Calculated properties

Sc2SrSnO6 (R3) was studied in DD-r²SCANH, where its calculated band-gap energy equals 5.99 eV.

TaNb$_3$C$_4$ (I4/mmm, tetragonal) was studied in HSE06, where its calculated band-gap energy equals 0.00 eV.

Within HSE06, CaCu$_2$SiO$_4$ (I$\bar{4}$2m, tetragonal) (remark: doubtful: it relaxed to a cell whose proportions differ from the given one's by over 8%) is found to have a calculated band-gap energy of 2.06 eV.

Sc$_2$AlGaW$_2$O$_{12}$ (P$\bar{3}$, trigonal) was studied in AM05, where its calculated band-gap energy equals 2.26 eV.

LaGaCO (R$\bar{3}$m, rhombohedral) was studied in HSE06, where its calculated band-gap energy equals 1.67 eV.

NbWCN (Pmn2$_1$, orthorhombic) was studied in HSEsol, where its calculated band-gap energy equals 0.00 eV.

NaCuC$_2$ (P4/mmm, tetragonal) was studied in B3PW91, where its calculated band-gap energy equals 2.62 eV.

RbKCd2P2 (P-3m1) was studied in HSE12, where its calculated band-gap energy equals 1.26 eV.

Within r2SCAN, Sc$_3$PdN (I4/mcm, tetragonal) is found to have a calculated band-gap energy of 0.00 eV.

Within WC, Al$_6$Si$_5$ (R$\bar{3}$c, rhombohedral) ((0001) biaxial strain, ε = -0.8%) is found to have a calculated band-gap energy of 0.45 eV.

Within DD-RSH-CAM, GaAl$_3$As$_3$Sb (Cm, monoclinic) ((100) biaxial strain, ε = -0.5%) is found to have a calculated band-gap energy of 1.60 eV.

TiZr2 (I4/mmm) was studied in WC, where its calculated band-gap energy equals 0.00 eV.